crystal  system  method  remark  equilibrium charge state over the entire bandgap of amorphous InGa3Zn2O8 [e]
V_O–2F complex near the interface of a-HfO2 on a-InGa3Zn2O8  a-InGa3Zn2O8 side of interface 1, d = 6.3 Å  r²SCAN  one site in one model; shallow levels aren't counted  0.00